Within LC-ωPBE-D3(BJ)/SMD//B3LYP-D4, the reaction of aqueous HF with Si(SiH3)(OH)2-H (a cluster model of silicon) that breaks the Si-H bond (3 additional explicit H₂O, etchant at 1 mol L⁻¹, associative reaction path) (remark: this method missed its lab check) is found to have a G_rel of the reactant complex (RC) at 25 °C, with the infinitely separated reactants set to zero of 17.3 kJ/mol, a ΔG_TS1 referenced to the separate reactants (Si–F bond making and H transfer, T = 25 °C) of 53.0 kJ/mol, a Gibbs free energy of the intermediate (adduct) relative to the separated reactants at 25 °C of 45.7 kJ/mol, a Gibbs free energy of TS2 (Si–H bond cleavage with H transfer) relative to the separated reactants at 25 °C of 68.3 kJ/mol and a product-complex free energy at 25 °C, referenced to the free reactants of -85.4 kJ/mol. Within LC-ωPBE-D3(BJ)/SMD//B3LYP-D4, the aqueous cleavage of the Si-O bond of Si(OH)3-OB(OH)3⁻ (a cluster model of borosilicate glass) by acid hydrolysis with H3O⁺ (3 additional explicit H₂O, etchant at 1 mol L⁻¹, associative reaction path) (remark: this method missed its lab check) is found to have a G_rel of the reactant complex (RC) at 25 °C, with the infinitely separated reactants set to zero of -14.7 kJ/mol, a Gibbs free energy change at 25 °C from the separated reactants to transition state 1 (Si-O bond-forming step) of 45.0 kJ/mol, a Gibbs free energy of the intermediate (adduct) relative to the separated reactants at 25 °C of 37.0 kJ/mol, a ΔG‡ of TS2 (Si–O scission with 2 H transfers, 25 °C) measured from the separated reactants of 46.3 kJ/mol and a product-complex free energy at 25 °C, referenced to the free reactants of -1.4 kJ/mol. the aqueous oxidation of the Si-B bond of SiH2(OH)-BH3⁻ (a cluster model of boron-doped silicon) by H2O2 (3 further explicit waters, etchant at 1 mol/L, one-step oxidation) was studied in r²SCAN-D4/SMD//B3LYP-D4 (remark: this method missed its lab check), where its G_rel of the reactant complex (RC) at 25 °C, with the infinitely separated reactants set to zero equals 14.7 kJ/mol, its Gibbs energy of the transition state relative to the separated reactants (Si-O forms, B-O forms, Si-B breaks, O-O breaks and H transfer, 25 °C) equals 76.3 kJ/mol and its product-complex free energy at 25 °C, referenced to the free reactants equals -463.9 kJ/mol. HF attack on a GeF3-SiH3 cluster representing SiGe with Ge–Si bond rupture in aqueous medium (3 additional explicit H₂O, etchant at 1 mol L⁻¹, associative reaction path) was studied in ωB97M-V/SMD//B3LYP-D4 (remark: this method missed its lab check), where its G_rel of the reactant complex (RC) at 25 °C, with the infinitely separated reactants set to zero equals 14.6 kJ/mol, its ΔG_TS1 referenced to the separate reactants (Ge–F bond making and H transfer, T = 25 °C) equals 17.3 kJ/mol, its Gibbs free energy of the intermediate (adduct) relative to the separated reactants at 25 °C equals 8.5 kJ/mol, its Gibbs energy of the second transition state relative to the separated reactants (Ge-O forms, Ge-Si breaks and H transfer, 25 °C) equals 180.7 kJ/mol and its product-complex free energy at 25 °C, referenced to the free reactants equals -22.8 kJ/mol. the aqueous cleavage of the Si-O bond of Si(OH)3-OZr(OH)3 (a cluster model of a silicate of Zr) by HF with H3O⁺ (3 further explicit waters, etchant at 1 mol/L, its parts already together, associative path) was studied in ωB97M-V/SMD//B3LYP-D4 (remark: this method missed its lab check; includes the metal's uptake of water; the metal may hold too few waters; forms with a further bridge, which can be much lower, were left out), where its G_rel of the reactant complex (RC) at 25 °C, with the infinitely separated reactants set to zero equals -83.6 kJ/mol, its Gibbs free energy change at 25 °C from the separated reactants to transition state 1 (Si-F bond-forming step) equals -44.8 kJ/mol, its relative Gibbs energy of intermediate 1 (adduct, 25 °C, separated reactants = 0) equals -57.3 kJ/mol, its free energy of the second transition state (3 hydrogen transfers) with respect to the isolated reactants at 25 °C equals -35.2 kJ/mol, its relative Gibbs energy of the adduct INT2 (25 °C, separated reactants as zero) equals -68.2 kJ/mol and its Gibbs free energy change from the isolated reactants to transition state 3 (silicon–oxygen bond scission) at 25 °C equals -46.9 kJ/mol. Within r²SCAN-D4/SMD//B3LYP-D4, the aqueous cleavage of the Si-B bond of SiH2(OH)-BH3⁻ (a cluster model of boron-doped silicon) by HF (reactants plus 3 explicit H2O, etchant conc. 1 M, direct non-adduct route) (remark: this method missed its lab check) is found to have a G_rel of the reactant complex (RC) at 25 °C, with the infinitely separated reactants set to zero of 14.3 kJ/mol, a free energy of TS1 (H transfer) relative to isolated reactants at 25 °C of 64.7 kJ/mol, a Gibbs energy of the uncleaved intermediate referenced to infinitely separated reactants at 25 °C of 14.1 kJ/mol and a product-complex free energy at 25 °C, referenced to the free reactants of -90.0 kJ/mol. Within PBE0-D3(BJ)/SMD//B3LYP-D4, the H3PO4-induced splitting of the Si–N bond in a water-solvated silicon nitride cluster (Si(NH2)2F-NHSiH3) (no further explicit waters, etchant at 1 mol/L, associative path) (remark: this method missed its lab check) is found to have a G_rel of the reactant complex (RC) at 25 °C, with the infinitely separated reactants set to zero of -15.4 kJ/mol, a Gibbs free energy change at 25 °C from the separated reactants to transition state 1 (Si-O bond-forming step) of -3.2 kJ/mol, a relative Gibbs energy of intermediate 1 (adduct, 25 °C, separated reactants = 0) of -48.4 kJ/mol, a G_rel of the 2nd TS (H transfer, 25 °C, reference: reactants at infinite separation) of -37.1 kJ/mol, a relative Gibbs energy of the adduct INT2 (25 °C, separated reactants as zero) of -54.6 kJ/mol and a Gibbs free energy change from the isolated reactants to transition state 3 (silicon–nitrogen bond scission) at 25 °C of -20.7 kJ/mol. Within PBE0-D3(BJ)/SMD//B3LYP-D4, the Ge–H bond-breaking reaction between the HF2⁻ anion and the Ge model cluster GeH(GeH3)2-H with water as solvent (1 further explicit water, etchant at 1 mol/L, direct path with no adduct) (remark: this method missed its lab check; with so few waters the separated reactants lie too high, so the etchant seems too reactive) is found to have a G_rel of the reactant complex (RC) at 25 °C, with the infinitely separated reactants set to zero of 32.8 kJ/mol, a relative Gibbs free energy of the TS for Ge–F formation, Ge–H cleavage and H transfer at 25 °C (separated reactants = 0) of 133.9 kJ/mol and a product-complex free energy at 25 °C, referenced to the free reactants of 41.4 kJ/mol. Within ωB97M-V/C-PCM//B3LYP-D4, the oxidation of the Si-Si bond in the silicon cluster model Si(SiH3)F2-SiH3 by HOCl in aqueous solution (multistep oxidation in 1 M etchant with 3 extra explicit solvent waters) (remark: this method missed its lab check) is found to have a G_rel of the reactant complex (RC) at 25 °C, with the infinitely separated reactants set to zero of 20.7 kJ/mol, a Gibbs free energy of the intermediate (adduct) relative to the separated reactants at 25 °C of 47.1 kJ/mol, a Gibbs energy of the second transition state relative to the separated reactants (Si-O forms, Si-Si breaks and O-Cl breaks, 25 °C) of 77.6 kJ/mol and a product-complex free energy at 25 °C, referenced to the free reactants of -456.4 kJ/mol. Within ωB97M-V/SMD//B3LYP-D4, aqueous-phase scission of the tungsten–oxygen bond in WO2(OH)-OWO2OH (a molecular model for WO3) by H2O2 (whose oxygen–oxygen bond stays intact) (3 extra explicit H2O, [etchant] = 1 M, incoming ligand coordinates to the metal first) (remark: this method missed its lab check; includes the metal's uptake of water; the metal may hold too few waters; forms with a further bridge, which can be much lower, were left out) is found to have a G_rel of the reactant complex (RC) at 25 °C, with the infinitely separated reactants set to zero of -30.7 kJ/mol, a Gibbs free energy change at 25 °C from the separated reactants to transition state 1 (W-O bond-forming step) of -0.8 kJ/mol, a Gibbs free energy of the first intermediate (bond intact, new non-water ligand on the metal) relative to the separated reactants at 25 °C of -22.8 kJ/mol, a G_rel of the 2nd TS (H transfer, 25 °C, reference: reactants at infinite separation) of 18.4 kJ/mol, a second-intermediate free energy referenced to the free reactants (bond not yet broken, entering group other than water bonded to the metal, 25 °C) of 8.7 kJ/mol and a Gibbs free energy change from the isolated reactants to transition state 3 (tungsten–oxygen bond scission) at 25 °C of 35.6 kJ/mol. the aqueous cleavage of the Si-O bond of Si(OH)2F-OSiH3 (a cluster model of SiO2) by water (helped by NH4⁺) (3 additional explicit H₂O, etchant at 1 mol L⁻¹, associative reaction path) was studied in PBE0-D3(BJ)/SMD//B3LYP-D4 (remark: this method missed its lab check), where its G_rel of the reactant complex (RC) at 25 °C, with the infinitely separated reactants set to zero equals 9.9 kJ/mol, its Gibbs free energy change at 25 °C from the separated reactants to transition state 1 (Si-O bond-forming step) equals 51.7 kJ/mol, its relative Gibbs energy of intermediate 1 (adduct, 25 °C, separated reactants = 0) equals 41.7 kJ/mol, its relative Gibbs energy of the adduct INT2 (25 °C, separated reactants as zero) equals 53.5 kJ/mol, its relative free energy ΔG of the adduct INT3 at 25 °C with the separated reactants as reference equals 52.7 kJ/mol and its TS4 Gibbs energy ΔG referenced to the separate reactants at 25 °C (Si–O bond rupture) equals 60.0 kJ/mol. H3O⁺-assisted cleavage of the Si–O bond by HF in water for the Si(OSiH3)2F-OSiH3 cluster model of SiO2 (reactants plus 3 explicit H2O, preformed etchant complex conc. 1 M, associative mechanism) was studied in ωB97M-V/SMD//B3LYP-D4 (remark: this method missed its lab check), where its G_rel of the reactant complex (RC) at 25 °C, with the infinitely separated reactants set to zero equals 31.9 kJ/mol, its ΔG_TS1 referenced to the separate reactants (Si–F bond making and H transfer, T = 25 °C) equals 63.3 kJ/mol, its relative Gibbs energy of intermediate 1 (adduct, 25 °C, separated reactants = 0) equals 54.1 kJ/mol, its G_rel of the 2nd TS (H transfer, 25 °C, reference: reactants at infinite separation) equals 55.0 kJ/mol, its relative Gibbs energy of the adduct INT2 (25 °C, separated reactants as zero) equals 49.6 kJ/mol and its product-complex free energy at 25 °C, referenced to the free reactants equals 26.5 kJ/mol. Within ωB97M-V/SMD//B3LYP-D4, hydrolysis of the Ge–O bond in the GeO2 cluster model GeCl3-OGeH3 by H2O in aqueous solution (+3 explicit H2O, pure H2O, associative) (remark: this method missed its lab check) is found to have a G_rel of the reactant complex (RC) at 25 °C, with the infinitely separated reactants set to zero of 27.8 kJ/mol, a relative Gibbs energy of intermediate 1 (adduct, 25 °C, separated reactants = 0) of 21.8 kJ/mol, a G_rel of the 2nd TS (H transfer, 25 °C, reference: reactants at infinite separation) of 32.0 kJ/mol, a relative Gibbs energy of the adduct INT2 (25 °C, separated reactants as zero) of 27.0 kJ/mol, a relative free energy ΔG of the adduct INT3 at 25 °C with the separated reactants as reference of 25.5 kJ/mol and a product-complex free energy at 25 °C, referenced to the free reactants of 26.9 kJ/mol. Within r²SCAN-D4/SMD//B3LYP-D4, the aqueous cleavage of the Ga-O bond of [Ga(OH)3-OSi(OH)3]⁻ (a cluster model of a silicate of Ga) by HF with H3O⁺ (pathway with the new ligand coordinating to the metal first, 3 additional explicit waters, preformed etchant complex at 1 mol/L) (remark: this method missed its lab check; includes the metal's uptake of water; the metal may hold too few waters; forms with a further bridge, which can be much lower, were left out) is found to have a G_rel of the reactant complex (RC) at 25 °C, with the infinitely separated reactants set to zero of -47.1 kJ/mol, a Gibbs free energy change at 25 °C from the separated reactants to transition state 1 (Ga-F bond-forming step) of -22.3 kJ/mol, a Gibbs free energy of the first intermediate (bond intact, new non-water ligand on the metal) relative to the separated reactants at 25 °C of -58.5 kJ/mol, a G_rel of the 2nd TS (H transfer, 25 °C, reference: reactants at infinite separation) of -53.3 kJ/mol, a second-intermediate free energy referenced to the free reactants (bond not yet broken, entering group other than water bonded to the metal, 25 °C) of -50.0 kJ/mol and a Gibbs free energy change from the isolated reactants to transition state 3 (gallium–oxygen bond scission) at 25 °C of -32.6 kJ/mol. HCl attack on a Ge(OH)3-OGeH3 cluster representing GeO2 with Ge–O bond rupture in aqueous medium (reactants plus 3 explicit H2O, preformed etchant complex conc. 1 M, associative mechanism) was studied in ωB97M-V/C-PCM//B3LYP-D4 (remark: this method missed its lab check), where its G_rel of the reactant complex (RC) at 25 °C, with the infinitely separated reactants set to zero equals 16.1 kJ/mol, its ΔG_TS1 referenced to the separate reactants (Ge–Cl bond making and H transfer, T = 25 °C) equals 2.0 kJ/mol, its Gibbs free energy of the intermediate (adduct) relative to the separated reactants at 25 °C equals -0.5 kJ/mol, its relative free energy of TS2 at 25 °C (Ge-O cleavage, separated reactants taken as zero) equals 24.1 kJ/mol and its product-complex free energy at 25 °C, referenced to the free reactants equals 20.0 kJ/mol. Within DLPNO-CCSD(T)/CBS//B3LYP-D4 plus ωB97M-V/SMD solvation, Si nitride Si-N bond cleavage by F⁻ (Si(NH2)(OH)2-NH2 cluster, water as solvent) (3 additional explicit H₂O, etchant at 1 mol L⁻¹, associative reaction path) (remark: this method missed its lab check) is found to have a G_rel of the reactant complex (RC) at 25 °C, with the infinitely separated reactants set to zero of 24.8 kJ/mol, a Gibbs free energy change at 25 °C from the separated reactants to transition state 1 (Si-F bond-forming step) of 63.8 kJ/mol, a relative Gibbs energy of intermediate 1 (adduct, 25 °C, separated reactants = 0) of 35.7 kJ/mol, a G_rel of the 2nd TS (H transfer, 25 °C, reference: reactants at infinite separation) of 50.8 kJ/mol, a relative Gibbs energy of the adduct INT2 (25 °C, separated reactants as zero) of 34.5 kJ/mol and a relative free energy ΔG of the adduct INT3 at 25 °C with the separated reactants as reference of 28.0 kJ/mol. the rupture of the Ti–N bond of Ti(OH)3-NH2 (a molecular model of the oxidised surface of titanium nitride) by the HF2⁻ anion in water (3 extra explicit H2O, [etchant] = 1 M, incoming ligand coordinates to the metal first) was studied in LC-ωPBE-D3(BJ)/SMD//B3LYP-D4 (remark: this method missed its lab check; includes the metal's uptake of water; the metal may hold too few waters), where its G_rel of the reactant complex (RC) at 25 °C, with the infinitely separated reactants set to zero equals 5.9 kJ/mol, its Gibbs free energy change at 25 °C from the separated reactants to transition state 1 (Ti-F bond-forming step) equals 12.4 kJ/mol, its Gibbs free energy of the first intermediate (bond intact, new non-water ligand on the metal) relative to the separated reactants at 25 °C equals -30.5 kJ/mol, its G(TS2) − ΣG(isolated reactants) for the Ti–F bond-forming step at 25 °C equals -11.5 kJ/mol, its second-intermediate free energy referenced to the free reactants (bond not yet broken, entering group other than water bonded to the metal, 25 °C) equals -56.0 kJ/mol and its Gibbs free energy change from the isolated reactants to transition state 3 (titanium–nitrogen bond scission) at 25 °C equals -29.2 kJ/mol. Within r²SCAN-D4/SMD//B3LYP-D4, the aqueous cleavage of the Si-O bond of Si(OSiH3)F2-OSiH3 (a cluster model of SiO2) by F⁻ (3 further explicit waters, etchant at 1 mol/L, associative path) (remark: this method missed its lab check) is found to have a G_rel of the reactant complex (RC) at 25 °C, with the infinitely separated reactants set to zero of 13.9 kJ/mol, a relative Gibbs energy of intermediate 1 (adduct, 25 °C, separated reactants = 0) of -10.1 kJ/mol, a G(TS2) − ΣG(isolated reactants) for the Si–O bond-forming step at 25 °C of 11.2 kJ/mol, a relative Gibbs energy of the adduct INT2 (25 °C, separated reactants as zero) of 3.4 kJ/mol, a Gibbs energy ΔG of transition state 3 (involving 3 hydrogen transfers) at 25 °C referenced to the reactants at infinite separation of 31.0 kJ/mol and a relative free energy ΔG of the adduct INT3 at 25 °C with the separated reactants as reference of 27.0 kJ/mol. the aqueous cleavage of the Si-O bond of Si(CH3)(OH)2-OH (a cluster model of a low-k organosilicate) by HF (3 further explicit waters, etchant at 1 mol/L, associative path) was studied in LC-ωPBE-D3(BJ)/SMD//B3LYP-D4 (remark: this method missed its lab check), where its G_rel of the reactant complex (RC) at 25 °C, with the infinitely separated reactants set to zero equals 18.5 kJ/mol, its ΔG_TS1 referenced to the separate reactants (Si–F bond making and H transfer, T = 25 °C) equals 78.4 kJ/mol, its relative Gibbs energy of intermediate 1 (adduct, 25 °C, separated reactants = 0) equals 70.8 kJ/mol, its relative Gibbs energy of the adduct INT2 (25 °C, separated reactants as zero) equals 36.6 kJ/mol, its relative free energy ΔG of the adduct INT3 at 25 °C with the separated reactants as reference equals 35.5 kJ/mol and its product-complex free energy at 25 °C, referenced to the free reactants equals -0.1 kJ/mol. Within ωB97M-V/C-PCM//B3LYP-D4, OH⁻-mediated Si–N bond breaking in the Si(NH2)2(OH)-NH2 cluster model of silicon nitride in water (3 additional explicit H₂O, etchant at 1 mol L⁻¹, associative reaction path) (remark: this method missed its lab check) is found to have a G_rel of the reactant complex (RC) at 25 °C, with the infinitely separated reactants set to zero of 10.5 kJ/mol, a ΔG_TS1 referenced to the separate reactants (Si–O bond making and H transfer, T = 25 °C) of 71.1 kJ/mol, a relative Gibbs energy of intermediate 1 (adduct, 25 °C, separated reactants = 0) of 33.4 kJ/mol, a G_rel of the 2nd TS (H transfer, 25 °C, reference: reactants at infinite separation) of 46.1 kJ/mol, a relative Gibbs energy of the adduct INT2 (25 °C, separated reactants as zero) of 22.9 kJ/mol and a Gibbs free energy change from the isolated reactants to transition state 3 (silicon–nitrogen bond scission) at 25 °C of 21.1 kJ/mol. the aqueous cleavage of the Si-O bond of Si(OH)2(O⁻)-OSiH3 (a cluster model of SiO2 in an alkali) by acid hydrolysis with H3O⁺ (3 additional explicit H₂O, etchant at 1 mol L⁻¹, associative reaction path) was studied in PBE0-D3(BJ)/SMD//B3LYP-D4 (remark: this method missed its lab check), where its G_rel of the reactant complex (RC) at 25 °C, with the infinitely separated reactants set to zero equals -69.1 kJ/mol, its Gibbs free energy change at 25 °C from the separated reactants to transition state 1 (Si-O bond-forming step) equals -17.6 kJ/mol, its relative Gibbs energy of intermediate 1 (adduct, 25 °C, separated reactants = 0) equals -20.1 kJ/mol, its relative Gibbs energy of the adduct INT2 (25 °C, separated reactants as zero) equals 4.2 kJ/mol and its product-complex free energy at 25 °C, referenced to the free reactants equals -55.1 kJ/mol. Within PBE0-D3(BJ)/SMD//B3LYP-D4, breaking of the Ge–Si bond in the SiGe model compound GeH2(SiH3)-SiH3 by HF combined with ethanoic acid under aqueous conditions (direct mechanism with no adduct intermediate, 3 additional explicit waters, preformed etchant complex at 1 mol/L) (remark: this method missed its lab check) is found to have a G_rel of the reactant complex (RC) at 25 °C, with the infinitely separated reactants set to zero of 26.8 kJ/mol, a relative Gibbs energy of the TS at 25 °C (Ge-F formation, Ge-Si cleavage and 4 H transfers, separated reactants = 0) of 167.2 kJ/mol and a product-complex free energy at 25 °C, referenced to the free reactants of 38.9 kJ/mol. Within LC-ωPBE-D3(BJ)/SMD//B3LYP-D4, the aqueous cleavage of the Si-Si bond of Si(OSiH3)(SiH3)(OH)-SiH3 (a cluster model of silicon with oxygen) by water (3 further explicit waters, in pure water, associative path) (remark: this method missed its lab check) is found to have a G_rel of the reactant complex (RC) at 25 °C, with the infinitely separated reactants set to zero of 16.5 kJ/mol, a relative Gibbs energy of intermediate 1 (adduct, 25 °C, separated reactants = 0) of 84.4 kJ/mol, a free energy of the second transition state (Si–Si bond breaking) with respect to the isolated reactants at 25 °C of 97.4 kJ/mol, a Gibbs free energy of the second intermediate (bond cleaved, new group on the central atom) relative to the separated reactants at 25 °C of 86.6 kJ/mol and a product-complex free energy at 25 °C, referenced to the free reactants of -91.6 kJ/mol. Within r²SCAN-D4/SMD//B3LYP-D4, the aqueous oxidation of the Si-Ge bond of Si(GeH3)F2-GeH3 (a cluster model of SiGe) by HO2⁻ (3 further explicit waters, etchant at 1 mol/L, multistep oxidation) (remark: this method missed its lab check) is found to have a G_rel of the reactant complex (RC) at 25 °C, with the infinitely separated reactants set to zero of 22.9 kJ/mol, a Gibbs free energy of the intermediate (adduct) relative to the separated reactants at 25 °C of -46.0 kJ/mol, a Gibbs free energy of TS2 (Ge–O bond formation, Si–Ge and O–O bond cleavage, H transfer) relative to the separated reactants at 25 °C of -56.1 kJ/mol and a product-complex free energy at 25 °C, referenced to the free reactants of -503.3 kJ/mol.